Calculated properties

## AlGaNSb in R3m
PBEsol results
DOS within ~0.2 eV of E_F: 0.338 states/eV per atom

## GePt3S4 in Pmmm
PET-OMAD-S (machine-learned potential) results
average volume per atom: 19.3 Å³/atom

## TaWCo4 in P-6m2
PBEsol results
average volume per atom: 11.9 Å³/atom

## HgZnBr4, two-dimensional structure, ε_biax = +2.4% in plane
PBE+D4 results
harmonic mean of the directional hole effective masses: 0.903 m_e
ΔE vs. the undeformed cell: 6.128 meV/atom
average in-plane stress (tensile positive): 0.940 N/m

## Sn4HfS8Se2 in P3m1
PBE+D3(BJ) results
formation energy per atom: -0.72 eV atom⁻¹

## Hg3PbSeTe3 in P4/mmm, under 6 GPa
PBEsol results
a: 5.897 Å
lattice parameter c: 5.814 Å
theoretical density: 10.44 g/cm^3
average nearest-neighbor distance ⟨d_NN⟩: 2.907 Å
minimum distance from Se to its nearest neighbors: 2.907 Å
maximum first-shell Se–neighbour separation r_max: 2.948 Å

## PdCo in R-3m, biaxially strained by +1.5% in the (10-10) plane
WC results
calculated bandgap: 0.00 eV
measured: unstrained Pd0.5Co0.5 (alloy): band gap = 0 eV (metallic, no gap)

## InP, two-dimensional structure
PBEsol results
remark: doubtful
vacuum work function: 5.75 eV